Relaxed structures from a DFT study of an O vacancy near the interface of amorphous HfO2 on amorphous Al2O3

They can include metastable forms and reference structures, such as a clean host or a free molecule. Learned potentials proposed many of the starting structures, and made any amorphous part.

A periodic cell (Al52Hf40O157, charge +1, net moment 1 μB), relaxed in HSE06:
249
Lattice="11 0 0 0 11 0 0 0 23.3476" pbc="T T T"
Al 3.311 7.166 0.017
O 0.762 4.52 0.15
Hf 0.05 6.555 0.241
Hf 1.2 9.51 0.333
Hf 4.705 2.291 0.43
O 2.42 0.179 0.525
O 9.681 3.072 0.508
O 3.761 5.462 0.528
O 7.129 7.263 0.596
Hf 8.177 1.838 0.793
Hf 4.519 9.992 0.966
O 10.055 8.229 1.147
Hf 8.069 8.939 1.073
O 1.745 7.615 1.159
O 4.421 7.831 1.328
O 8.589 10.982 1.47
O 7.465 4.991 1.574
O 1.002 1.95 1.671
Hf 5.352 5.822 1.85
O 6.319 9.822 1.791
O 5.063 3.758 1.947
O 4.406 1.15 2.001
O 10.182 5.64 2.005
Hf 0.074 3.775 2.146
O 0.878 9.872 2.339
O 7.061 1.766 2.612
O 3.428 9.938 2.637
Hf 2.356 0.733 2.74
O 1.635 4.42 3.053
Hf 2.889 8.005 3.06
Hf 10.655 8.361 3.141
O 8.443 9.035 3.156
Hf 8.434 5.276 3.304
O 3.896 6.287 3.317
Hf 7.391 10.892 3.342
O 9.537 3.496 3.523
O 6.601 6.47 3.49
Hf 5.291 2.643 3.654
O 1.168 7.212 3.704
O 3.484 1.837 4.131
O 9.418 6.972 4.18
O 7.088 3.987 4.329
O 1.255 0.886 4.42
O 8.953 0.582 4.468
O 4.513 4.241 4.605
Hf 2.609 5.159 4.592
Hf 7.463 7.939 4.73
O 6.361 9.765 4.72
O 3.227 8.535 4.948
Hf 8.378 2.528 5.04
O 10.756 9.181 4.97
O 6.44 1.598 5.166
Hf 10.755 0.14 5.443
O 1.889 3.536 5.577
Hf 5.726 5.561 5.632
O 7.747 6.062 5.758
O 5.754 7.594 5.854
O 1.343 6.07 6.047
Hf 4.648 9.301 5.999
O 4.169 0.284 6.103
Hf 2.62 1.656 6.077
O 10.069 5.116 6.143
Hf 10.53 7.203 6.074
O 10.27 2.091 6.166
O 8.567 8.624 6.222
O 3.819 5.862 6.472
O 1.404 0.061 6.798
O 8.111 3.199 6.904
O 4.329 2.842 7.007
Hf 0.646 4.17 7.029
Hf 5.647 1.279 7.176
O 0.928 8.229 7.295
O 9.889 10.647 7.383
O 7.72 0.839 7.51
O 6.272 5.031 7.528
Hf 8.428 5.134 7.482
Hf 2.573 6.968 7.612
Hf 7.916 9.852 7.577
O 5.871 10.137 7.685
O 1.599 2.46 7.837
O 3.7 8.706 7.831
O 9.595 6.955 7.854
Hf 9.422 1.818 8.061
Hf 0.622 9.973 8.296
O 10.072 3.818 8.415
O 1.474 5.417 8.43
Hf 4.864 4.069 8.617
O 3.864 0.829 8.7
O 5.987 2.398 8.917
O 4.066 5.947 9.319
O 10.995 0.83 9.362
O 8.388 9.243 9.365
Hf 4.327 9.963 9.377
O 8.403 5.504 9.537
Hf 2.21 1.723 9.62
O 3.163 3.567 9.698
O 2.115 10.355 9.716
Hf 9.448 7.359 9.854
O 0.003 8.733 9.868
O 8.872 2.186 9.988
O 5.788 8.451 10.009
O 2.233 7.371 10.07
Hf 2.142 5.277 10.311
O 5.88 10.962 10.402
Hf 9.572 4.05 10.502
O 0.779 3.794 10.56
O 5.596 4.001 10.787
Hf 5.582 1.909 10.861
Hf 4.493 7.197 10.875
O 10.566 6.069 11
Hf 7.249 9.599 11.061
Hf 1.578 9.062 11.215
O 3.682 9.055 11.222
Hf 10.182 0.857 11.284
O 3.703 1.526 11.266
O 8.361 7.847 11.484
O 1.274 1.453 11.596
O 8.255 0.26 11.758
O 8.236 4.428 12.025
Al 6.507 4.762 12.039
O 6.087 6.497 12.038
O 10.152 2.706 12.11
O 3.144 5.983 12.073
O 10.986 10.105 12.089
Al 0.846 3.193 12.231
Al 2.726 1.226 12.743
O 6.451 2.043 12.687
Al 10.604 6.235 12.772
Al 7.45 7.319 12.966
O 6.83 9.082 12.988
O 0.593 4.805 13.114
O 2.13 10.413 13.182
Al 8.106 1.302 13.316
O 2.215 2.941 13.356
O 8.972 6.296 13.566
O 4.205 0.654 13.684
O 9.819 0.714 13.667
O 6.571 4.555 13.827
Al 3.029 6.415 13.766
Al 0.328 10.647 13.856
Al 8.343 4.502 13.964
O 3.522 8.126 14.012
Al 5.618 1.524 14.195
O 8.617 2.776 14.283
Al 3.562 9.991 14.258
O 7.012 0.448 14.514
O 4.491 5.847 14.566
Al 1.493 4.049 14.694
O 6.758 7.317 14.747
Al 6.842 9.687 14.657
O 0.876 1.174 14.853
Al 10.209 2.083 14.896
O 2.004 5.779 15.073
Al 4.941 7.574 15.074
Al 5.472 4.56 15.176
O 10.831 9.602 15.193
O 10.812 3.777 15.338
O 5.169 9.482 15.257
O 5.252 2.78 15.404
O 8.229 9.162 15.619
O 8.403 5.162 15.796
O 3.042 10.75 15.782
Al 8.207 7.282 15.89
Al 2.183 1.301 16.039
O 2.385 3.153 15.988
O 9.977 7.045 16.183
O 9.654 1.186 16.316
Al 10.22 5.149 16.43
Al 9.323 10.393 16.355
Al 0.053 8.426 16.491
O 4.335 7.357 16.708
Al 2.248 6.218 16.831
O 5.873 4.863 16.909
Al 4.327 10.288 17.015
O 1.62 7.888 17.146
Al 5.518 2.375 17.177
O 5.29 0.707 17.306
O 0.704 5.471 17.337
O 7.257 2.825 17.382
Al 7.652 4.637 17.359
O 7.372 7.146 17.49
Al 8.532 1.638 17.57
O 10.361 9.675 17.619
O 8.028 10.962 17.612
O 2.484 1.515 17.744
Al 2.542 3.35 17.781
Al 5.638 7.618 17.841
O 9.572 4.354 17.931
O 3.193 5.149 17.885
O 5.54 9.338 18.018
O 2.957 10.049 18.211
O 4.406 3.147 18.409
Al 4.9 4.966 18.459
Al 2.115 8.633 18.683
Al 6.885 10.242 18.7
O 1.166 3.526 18.939
Al 0.158 5.033 19.032
O 9.153 2.037 19.139
O 7.63 5.113 19.092
O 5.323 6.568 19.182
Al 10.699 10.36 19.229
Al 2.685 0.491 19.257
Al 8.024 6.952 19.28
O 9.746 6.85 19.501
O 7.653 8.842 19.501
O 0.859 0.618 19.559
Al 8.827 3.821 19.595
O 0.677 8.969 19.665
O 1.136 6.246 19.945
O 3.065 7.915 19.947
O 6.712 0.421 20.087
Al 1 2.296 20.196
O 2.752 1.988 20.277
O 5.353 4.428 20.262
Al 3.975 3.208 20.394
O 9.452 10.763 20.381
Al 8.274 1.266 20.527
O 10.277 4.218 20.543
Al 0.016 7.538 20.453
O 3.789 10.643 20.535
Al 2.701 6.31 20.782
O 7.84 3.024 20.855
Al 5.73 6.086 20.981
O 7.274 6.977 21.003
O 2.991 4.536 21.123
Al 3.987 8.889 21.139
Al 7.253 8.715 21.211
Al 5.291 0.305 21.25
O 5.072 2.243 21.417
O 5.67 9.377 21.532
Al 6.391 3.485 21.632
O 4.331 6.97 21.715
O 0.494 2.419 21.909
Al 9.552 10.621 22.126
O 0.067 8.077 22.159
O 8.494 1.009 22.302
Al 10.388 3.872 22.354
O 6.401 5.092 22.395
O 1.945 6.354 22.424
O 8.391 9.313 22.43
O 9.449 5.535 22.719
O 3.127 8.975 22.777
Al 2.516 4.576 22.898
O 0.082 10.948 22.879
O 5.176 0.397 23.028
O 2.841 2.815 23.228
Al 1.364 1.575 23.281
O 6.631 2.725 23.291
Al 7.778 5.734 23.313

A periodic cell (Al52Hf40O157, charge +1, net moment 1 μB), relaxed in HSE06:
249
Lattice="11 0 0 0 11 0 0 0 23.3476" pbc="T T T"
Al 3.3 7.157 0.02
O 0.748 4.512 0.161
Hf 0.036 6.539 0.262
Hf 1.184 9.482 0.308
Hf 4.682 2.282 0.432
O 2.409 0.156 0.528
O 9.66 3.073 0.515
O 3.746 5.449 0.527
O 7.099 7.259 0.628
Hf 8.152 1.842 0.821
Hf 4.472 9.992 0.983
O 1.738 7.606 1.149
Hf 8.034 8.939 1.074
O 9.998 8.185 1.159
O 4.391 7.815 1.348
O 8.546 10.98 1.497
O 0.962 1.928 1.648
O 7.439 4.972 1.566
O 6.274 9.814 1.796
Hf 5.317 5.803 1.85
O 4.372 1.126 2.003
O 5.026 3.742 1.951
O 10.147 5.596 2.006
Hf 0.031 3.738 2.142
O 0.833 9.857 2.313
O 7.01 1.763 2.627
Hf 2.279 0.689 2.716
O 3.393 9.906 2.679
O 1.606 4.395 3.034
Hf 2.839 7.965 3.062
Hf 10.597 8.37 3.144
O 8.377 9.021 3.164
Hf 8.409 5.25 3.281
O 3.845 6.246 3.323
Hf 7.306 10.876 3.346
O 9.486 3.464 3.527
O 6.571 6.427 3.498
Hf 5.208 2.607 3.645
O 1.091 7.199 3.633
O 3.378 1.824 4.084
O 9.359 6.943 4.173
O 7.025 3.991 4.333
O 1.129 0.869 4.364
O 8.856 0.571 4.477
O 4.455 4.215 4.603
Hf 2.54 5.098 4.583
Hf 7.403 7.906 4.715
O 6.307 9.717 4.736
Hf 8.278 2.517 5.037
O 3.128 8.387 4.999
O 10.675 9.174 4.968
O 6.339 1.57 5.144
Hf 10.644 0.128 5.428
O 1.753 3.478 5.539
Hf 5.724 5.508 5.612
O 7.711 6.043 5.81
O 5.655 7.513 5.8
O 4.06 0.201 6.022
Hf 2.515 1.595 5.996
O 1.293 6.093 5.979
Hf 4.565 9.236 5.984
Hf 10.422 7.181 6.096
O 10.164 2.072 6.217
O 10.006 5.089 6.219
O 8.508 8.56 6.22
O 1.3 0.039 6.734
O 3.803 5.593 6.677
O 4.128 2.737 6.838
O 8.015 3.2 6.882
Hf 0.53 4.006 7.027
Hf 5.485 1.212 7.168
O 0.785 8.26 7.287
O 9.76 10.64 7.352
O 7.534 0.795 7.507
Hf 8.371 5.111 7.546
Hf 7.823 9.799 7.548
O 6.225 5.007 7.556
Hf 2.414 6.967 7.561
O 5.777 10.03 7.646
O 3.64 8.633 7.803
O 1.578 2.352 7.86
O 9.543 6.936 7.901
Hf 9.209 1.767 8.087
Hf 4.519 4.189 8.281
O 1.493 5.214 8.307
Hf 0.552 10.032 8.278
O 9.986 3.682 8.46
O 3.856 0.68 8.617
O 5.678 2.55 8.761
O 8.261 9.139 9.319
O 10.704 0.822 9.373
O 4.006 5.958 9.391
Hf 4.287 9.828 9.384
Hf 2.38 1.67 9.6
O 8.51 5.526 9.647
O 1.851 7.282 9.581
O 3.055 3.6 9.711
O 2.04 10.289 9.719
O 8.184 2.369 9.827
Hf 9.442 7.405 9.911
O 10.771 9.027 9.903
O 5.769 8.413 10.065
Hf 2.009 5.309 10.249
O 5.887 10.963 10.351
Hf 9.344 3.823 10.495
Hf 5.826 2.048 10.706
O 0.502 4.059 10.69
Hf 4.662 7.022 10.933
O 5.603 4.044 10.978
Hf 1.427 8.603 11.083
O 3.517 8.738 11.055
Hf 7.237 9.631 11.06
O 3.877 1.602 11.18
Hf 10.469 0.418 11.347
O 10.954 6.788 11.262
O 1.359 1.501 11.479
O 8.342 7.868 11.497
O 8.48 0.142 11.686
O 10.021 2.399 11.882
O 2.949 6.212 12.001
O 8.356 4.508 12.136
O 6.193 6.463 12.143
Al 0.682 3.148 12.213
Al 6.599 4.718 12.186
O 0.29 9.851 12.309
O 6.758 2.11 12.573
Al 2.907 1.334 12.68
Al 10.706 6.323 12.963
Al 7.517 7.365 13.025
O 6.86 9.117 13.004
Al 8.426 1.412 13.157
O 0.362 4.697 13.22
O 2.126 2.946 13.321
O 2.3 10.747 13.384
O 10.097 0.71 13.64
O 4.479 0.757 13.579
O 9.03 6.411 13.655
Al 3.004 6.568 13.761
O 6.684 4.517 13.952
Al 8.477 4.545 14.048
O 3.621 8.251 14.007
Al 0.573 10.676 14.033
Al 5.894 1.63 14.088
O 8.873 2.821 14.25
Al 3.763 10.173 14.274
O 7.264 0.535 14.426
O 4.513 5.879 14.455
Al 6.962 9.807 14.637
Al 1.525 4.063 14.712
O 6.813 7.304 14.77
Al 10.348 2.084 15.027
Al 5.019 7.631 15.034
O 0.939 1.198 15.106
O 2.042 5.811 15.064
Al 5.465 4.59 15.191
O 5.311 9.555 15.263
O 10.94 9.621 15.288
O 5.367 2.757 15.411
O 10.941 3.753 15.529
O 8.308 9.182 15.603
O 8.515 5.159 15.837
O 3.303 10.944 15.81
Al 8.278 7.309 15.885
O 2.553 3.237 15.982
Al 2.341 1.403 16.088
O 10.038 7.061 16.24
O 9.656 1.177 16.348
Al 9.377 10.391 16.405
Al 10.312 5.176 16.502
Al 0.111 8.43 16.56
O 4.379 7.336 16.652
Al 2.347 6.267 16.836
O 5.909 4.901 16.908
Al 4.411 10.361 17.087
Al 5.594 2.378 17.201
O 1.695 7.923 17.179
O 7.323 2.869 17.391
Al 7.69 4.689 17.369
O 0.806 5.521 17.377
O 5.459 0.703 17.538
O 7.419 7.151 17.479
Al 8.553 1.64 17.602
O 8.066 10.961 17.644
O 10.383 9.66 17.684
O 2.595 1.595 17.789
Al 2.618 3.427 17.795
Al 5.673 7.608 17.807
O 3.265 5.197 17.924
O 9.661 4.43 18.014
O 5.537 9.314 18.019
O 2.975 10.106 18.203
O 4.481 3.178 18.42
Al 4.972 4.981 18.488
Al 2.158 8.682 18.711
Al 6.829 10.322 18.683
O 1.237 3.557 18.958
Al 0.221 5.04 19.052
O 7.652 5.14 19.103
O 9.166 2.072 19.166
O 5.379 6.593 19.183
Al 2.713 0.531 19.277
Al 8.024 7.01 19.293
Al 10.727 10.385 19.266
O 0.882 0.662 19.536
O 7.606 8.891 19.493
Al 8.861 3.863 19.622
O 9.732 6.966 19.558
O 0.739 9.019 19.723
O 3.105 7.923 19.946
O 1.139 6.284 19.969
O 6.733 0.445 20.137
Al 1.025 2.325 20.206
O 2.774 2.001 20.328
O 5.373 4.452 20.287
Al 3.998 3.225 20.41
O 9.478 10.796 20.411
Al 0.036 7.585 20.482
O 3.806 10.651 20.541
Al 8.292 1.295 20.556
O 10.32 4.244 20.566
Al 2.713 6.32 20.788
O 7.881 3.065 20.9
Al 5.747 6.113 20.997
O 7.281 7.013 21.027
O 2.999 4.545 21.128
Al 7.253 8.755 21.201
Al 4.003 8.896 21.153
Al 5.302 0.316 21.274
O 5.089 2.259 21.435
O 5.671 9.392 21.568
Al 6.407 3.502 21.658
O 4.333 6.973 21.729
O 0.481 2.416 21.909
O 0.092 8.108 22.2
Al 9.545 10.64 22.151
O 8.484 1.02 22.333
Al 10.379 3.871 22.362
O 6.399 5.11 22.411
O 1.935 6.346 22.426
O 8.39 9.325 22.44
O 9.439 5.543 22.728
O 3.122 8.971 22.78
Al 2.499 4.566 22.896
O 0.081 10.964 22.891
O 5.153 0.396 23.047
O 2.82 2.803 23.228
Al 1.341 1.551 23.267
O 6.614 2.732 23.314
Al 7.77 5.749 23.323

A periodic cell (Al52Hf40O157, charge -1, net moment 1 μB), relaxed in HSE06:
249
Lattice="11 0 0 0 11 0 0 0 23.3476" pbc="T T T"
O 0.767 4.519 0.14
Hf 0.043 6.557 0.202
Hf 4.707 2.286 0.428
Hf 1.308 9.442 0.423
O 9.702 3.063 0.522
O 3.763 5.449 0.504
O 7.207 7.288 0.528
O 2.487 0.17 0.648
Hf 8.198 1.839 0.82
Hf 4.411 9.982 1.02
O 1.739 7.482 1.137
O 10.122 8.279 1.148
Hf 8.075 8.96 1.077
O 4.412 7.836 1.314
O 8.628 10.996 1.492
O 7.455 5 1.577
O 1.011 1.943 1.707
O 6.327 9.844 1.759
O 5.067 3.783 1.935
Hf 5.26 5.825 1.923
O 10.178 5.668 2.011
O 4.444 1.259 2.06
Hf 0.084 3.781 2.144
O 1.065 9.684 2.479
O 7.099 1.784 2.647
Hf 2.437 0.765 2.824
O 3.635 10.074 2.898
Hf 2.818 8.156 2.975
O 1.637 4.408 3.059
Hf 10.662 8.238 3.156
O 8.427 9.011 3.154
Hf 8.411 5.267 3.297
O 3.828 6.365 3.295
Hf 7.366 10.878 3.333
O 9.534 3.496 3.515
O 6.584 6.477 3.499
Hf 5.29 2.692 3.664
O 1.187 7.116 3.713
O 3.481 1.917 4.183
O 9.386 6.946 4.21
O 7.088 3.988 4.329
O 8.935 0.551 4.484
O 1.257 0.888 4.453
O 4.5 4.332 4.551
Hf 2.54 5.298 4.567
Hf 7.434 7.944 4.739
O 6.347 9.771 4.722
Hf 8.371 2.507 5.026
O 3.154 8.514 4.961
O 10.748 9.141 4.962
O 6.413 1.614 5.179
Hf 10.751 0.105 5.46
O 1.886 3.607 5.586
Hf 5.675 5.593 5.665
O 7.697 6.088 5.8
O 5.714 7.621 5.852
Hf 4.573 9.317 5.962
O 4.122 0.304 6.106
Hf 2.589 1.706 6.103
O 1.291 6.114 6.088
Hf 10.481 7.228 6.118
O 10.25 2.075 6.154
O 10.033 5.132 6.156
O 8.55 8.632 6.228
O 3.777 5.893 6.485
O 1.376 0.068 6.827
O 8.099 3.196 6.89
O 4.305 2.856 7.005
Hf 0.628 4.198 7.028
Hf 5.618 1.273 7.177
O 0.878 8.248 7.339
O 9.869 10.65 7.396
O 7.696 0.848 7.519
O 6.24 5.022 7.542
Hf 8.393 5.128 7.491
Hf 7.882 9.862 7.58
Hf 2.531 6.996 7.653
O 5.841 10.152 7.675
O 1.57 2.479 7.84
O 3.667 8.734 7.825
O 9.546 6.958 7.878
Hf 9.404 1.826 8.057
O 10.047 3.824 8.415
O 1.468 5.397 8.437
Hf 0.614 9.989 8.351
Hf 4.833 4.065 8.629
O 3.834 0.839 8.704
O 5.962 2.392 8.923
O 4.064 5.938 9.318
O 10.985 0.846 9.368
O 8.362 9.264 9.367
Hf 4.264 9.966 9.396
O 8.366 5.494 9.544
Hf 2.171 1.723 9.633
O 3.148 3.563 9.713
O 2.097 10.355 9.743
Hf 9.437 7.342 9.876
O 10.969 8.726 9.905
O 8.871 2.183 9.99
O 2.215 7.359 9.992
O 5.761 8.474 10.007
Hf 2.116 5.279 10.326
O 5.835 10.964 10.423
O 0.782 3.75 10.54
Hf 9.573 4.071 10.513
O 5.58 4.002 10.792
Hf 5.552 1.912 10.865
Hf 4.492 7.183 10.867
O 10.561 6.018 10.964
Hf 7.224 9.608 11.058
O 3.627 9.011 11.234
Hf 10.161 0.877 11.287
O 3.676 1.521 11.269
Hf 1.503 8.96 11.31
O 8.343 7.866 11.471
O 1.25 1.448 11.608
O 8.226 0.279 11.761
O 8.214 4.419 12.012
Al 6.496 4.774 12.033
O 3.196 5.97 12.043
O 6.105 6.512 12.022
O 10.147 2.724 12.124
O 10.959 10.134 12.09
Al 0.849 3.193 12.229
Al 2.704 1.207 12.74
O 6.425 2.056 12.691
Al 10.815 6.405 12.757
Al 7.481 7.315 12.963
O 6.837 9.084 12.995
O 0.661 4.811 13.075
O 2.104 10.418 13.196
Al 8.085 1.325 13.316
O 2.219 2.91 13.361
O 9.018 6.316 13.538
O 4.197 0.64 13.675
O 9.795 0.726 13.67
Al 2.915 6.48 13.716
O 6.582 4.595 13.824
Al 8.373 4.543 13.92
Al 0.306 10.654 13.854
O 3.526 8.154 14.013
Al 5.598 1.525 14.193
O 8.605 2.803 14.277
Al 3.545 9.991 14.254
O 6.999 0.459 14.514
O 4.434 5.865 14.525
Al 1.501 4.053 14.668
O 6.753 7.311 14.744
Al 6.84 9.694 14.659
O 0.854 1.175 14.86
Al 10.194 2.097 14.886
Al 4.928 7.561 15.05
Al 5.447 4.597 15.137
O 1.995 5.772 15.085
O 10.808 9.632 15.211
O 10.812 3.788 15.307
O 5.171 9.491 15.272
O 5.234 2.811 15.37
O 8.227 9.164 15.618
O 8.411 5.184 15.786
O 3.029 10.744 15.777
Al 8.216 7.271 15.869
Al 2.175 1.297 16.03
O 2.373 3.149 15.984
O 9.986 7.051 16.19
O 9.638 1.194 16.308
Al 9.332 10.394 16.349
Al 10.22 5.147 16.41
Al 0.056 8.431 16.483
O 4.365 7.372 16.703
Al 2.225 6.199 16.824
O 5.876 4.865 16.882
Al 4.357 10.275 16.982
Al 5.51 2.391 17.134
O 1.624 7.879 17.129
O 5.27 0.728 17.225
Al 7.659 4.622 17.335
O 0.695 5.45 17.335
O 7.251 2.817 17.366
O 7.395 7.155 17.486
Al 8.524 1.631 17.569
O 10.368 9.678 17.627
O 8.033 10.954 17.616
O 2.482 1.506 17.735
Al 2.542 3.341 17.774
Al 5.665 7.629 17.828
O 9.569 4.312 17.9
O 3.195 5.151 17.874
O 5.583 9.353 18.032
O 2.987 10.034 18.19
O 4.408 3.147 18.382
Al 4.908 4.968 18.434
Al 2.145 8.618 18.66
Al 6.945 10.209 18.738
O 1.173 3.511 18.941
Al 0.155 5.021 19.026
O 9.159 2.015 19.134
O 7.645 5.097 19.07
Al 2.717 0.476 19.241
O 5.352 6.561 19.16
Al 10.732 10.347 19.237
Al 8.056 6.933 19.261
O 9.786 6.785 19.447
O 7.745 8.831 19.517
O 0.896 0.599 19.564
Al 8.837 3.801 19.58
O 0.705 8.941 19.644
O 1.172 6.225 19.905
O 3.105 7.89 19.906
O 6.759 0.403 20.108
Al 1.035 2.279 20.206
O 5.375 4.414 20.231
O 2.786 1.974 20.259
Al 4.008 3.193 20.374
Al 0.038 7.5 20.413
O 9.52 10.766 20.417
O 10.284 4.204 20.531
O 3.822 10.627 20.508
Al 8.321 1.247 20.553
Al 2.733 6.29 20.753
O 7.868 3.006 20.856
Al 5.763 6.067 20.957
O 7.305 6.963 20.975
O 3.015 4.511 21.104
Al 4.022 8.865 21.109
Al 7.311 8.698 21.229
Al 5.311 0.277 21.264
O 5.105 2.225 21.394
O 5.712 9.359 21.479
Al 6.416 3.461 21.629
O 4.36 6.944 21.687
O 0.512 2.406 21.914
O 0.01 8.009 22.106
Al 9.648 10.629 22.171
O 8.574 1.018 22.326
Al 10.393 3.855 22.353
O 6.428 5.071 22.363
O 1.958 6.334 22.373
O 8.436 9.346 22.436
O 9.438 5.481 22.716
O 3.121 8.938 22.698
Al 2.515 4.559 22.877
O 0.191 10.959 22.936
O 5.112 0.375 23.035
O 2.84 2.796 23.222
Al 1.353 1.522 23.324
O 6.644 2.695 23.288
Al 7.776 5.716 23.319
Al 3.315 7.147 23.337
